| Compound | Space group | System | Functional | Remark | Result |
|---|---|---|---|---|---|
| Sr4Cd5La | P4/mmm, No. 123 | - | r2SCAN meta-GGA | - | density of states N(E) averaged over approximately EF ± 0.2 eV 0.770 states/eV per atom |
| NiAu2 | C2/m, No. 12 | P = 4 GPa | HSE06 hybrid DFT | - | density of states N(E) averaged over approximately EF ± 0.2 eV 0.249 states/eV per atom; spin polarization P close to the Fermi level -16.58 %; maximum local spin moment 0.949 μ_B |
| Ta3TiC2Pb2 | P3m1, No. 156 | at the lattice parameters of Ta3TiC2Ge2 | HSEsol | - | density of states N(E) averaged over approximately EF ± 0.2 eV 0.257 states/eV per atom |
| PtCo4Ni3 | Pmm2 | -2% biaxial strain in the (010) plane | r2SCAN meta-GGA | - | density of states N(E) averaged over approximately EF ± 0.2 eV 0.854 states/eV per atom; spin polarization P close to the Fermi level -67.83 %; maximum local spin moment 1.955 μ_B |
| TiNi4Cd3 | I4/mmm, No. 139 | - | r2SCAN meta-GGA | - | density of states N(E) averaged over approximately EF ± 0.2 eV 0.534 states/eV per atom |
| Hg3GeS2Se2 | Cmmm, No. 65 | - | DFT (PBEsol) | - | density of states N(E) averaged over approximately EF ± 0.2 eV 0.283 states/eV per atom |
| SnReS2Se2 | C2/m, No. 12 | - | rVV10 | doubtful: it relaxed to a cell whose proportions differ from the given one's by over 8% | density of states N(E) averaged over approximately EF ± 0.2 eV 0.651 states/eV per atom; spin polarization P close to the Fermi level 30.41 %; maximum local spin moment 0.910 μ_B |
| AgCu4Mg3Zn | Fmm2, No. 42 | - | r2SCAN meta-GGA | doubtful: the k-mesh, or the interpolation on it, may be too coarse | density of states N(E) averaged over approximately EF ± 0.2 eV 0.275 states/eV per atom |
| ZrPd2Co | P4/mmm, No. 123 | - | SCAN+rVV10 | - | density of states N(E) averaged over approximately EF ± 0.2 eV 0.394 states/eV per atom; ⟨vF⟩ 3.264 10⁵ m/s; spin polarization P close to the Fermi level -85.06 %; maximum local spin moment 1.266 μ_B |
| CaAgAs | I41md, No. 109 | - | SCAN | - | density of states N(E) averaged over approximately EF ± 0.2 eV 0.226 states/eV per atom; relative total energy (P63mc phase taken as zero) 94.84 meV atom⁻¹ |
| B2 CuZr | - | under uniaxial strain of +4.5% in the [111] direction, other dimensions fixed | AM05 | - | density of states N(E) averaged over approximately EF ± 0.2 eV 1.435 states/eV per atom; ⟨vF⟩ 2.852 10⁵ m/s |
| MgInSnAs | P4mm, No. 99 | - | DFT (PBEsol) | - | density of states N(E) averaged over approximately EF ± 0.2 eV 0.452 states/eV per atom |
| Ti4MoSi3 | Cmmm, No. 65 | P = 8 GPa | DFT-LDA | - | density of states N(E) averaged over approximately EF ± 0.2 eV 0.863 states/eV per atom |
| CaSr3Pd | I4mm | - | HSE06 hybrid DFT | - | density of states N(E) averaged over approximately EF ± 0.2 eV 0.693 states/eV per atom; G_VRH 10.76 GPa; modulus of elasticity (Hill average) 26.48 GPa; single-crystal elastic constant C11 37.40 GPa; single-crystal elastic constant C12 9.85 GPa; single-crystal elastic constant C13 8.32 GPa |
| Pd3Al | Pm-3m, No. 221 | at the lattice parameters of Pd3Sn | BEEF-vdW | - | density of states N(E) averaged over approximately EF ± 0.2 eV 0.875 states/eV per atom; ⟨vF⟩ 3.170 10⁵ m/s; G_VRH 30.69 GPa; modulus of elasticity (Hill average) 81.93 GPa; single-crystal elastic constant C11 104.6 GPa; single-crystal elastic constant C12 71.76 GPa |
| UPt | Cmcm, No. 63 | +2.4% biaxial strain parallel to (001) | PBEsol+SOC | doubtful | density of states N(E) averaged over approximately EF ± 0.2 eV 2.397 states/eV per atom; maximum on-site orbital magnetic moment (absolute value) 0.539 μ_B |
| CrRuFe2 | P4/mmm, No. 123 | - | BEEF-vdW | doubtful | density of states N(E) averaged over approximately EF ± 0.2 eV 1.211 states/eV per atom; ⟨vF⟩ 3.049 10⁵ m/s; spin polarization P close to the Fermi level -23.15 %; maximum local spin moment 2.137 μ_B |
| CaZr2Mo | P4/mmm, No. 123 | - | r2SCAN meta-GGA | - | density of states N(E) averaged over approximately EF ± 0.2 eV 0.827 states/eV per atom; ⟨vF⟩ 2.662 10⁵ m/s |
| Nb2MnFeIr2Al2 | P-4m2, No. 115 | - | MS1 | - | density of states N(E) averaged over approximately EF ± 0.2 eV 0.190 states/eV per atom; spin polarization P close to the Fermi level 84.59 %; maximum local spin moment 1.360 μ_B |
| CrMoP8 | C2, No. 5 | - | MS-PBEl | - | density of states N(E) averaged over approximately EF ± 0.2 eV 0.080 states/eV per atom |
| EuAu3Ga | I4mm, No. 107 | - | r2SCAN meta-GGA | - | density of states N(E) averaged over approximately EF ± 0.2 eV 0.894 states/eV per atom; spin polarization P close to the Fermi level 57.74 %; maximum local spin moment 6.492 μ_B |
| V5Se2 | I4/mmm, No. 139 | - | DFT-LDA | - | density of states N(E) averaged over approximately EF ± 0.2 eV 1.002 states/eV per atom |
| ScSbS | P4/nmm | on the lattice of ScAsS | LAK | doubtful: the k-mesh, or the interpolation on it, may be too coarse | density of states N(E) averaged over approximately EF ± 0.2 eV 0.065 states/eV per atom |
| ZnS | Pm-3m | - | mBEEF | - | density of states N(E) averaged over approximately EF ± 0.2 eV 0.545 states/eV per atom; ⟨vF⟩ 5.361 10⁵ m/s |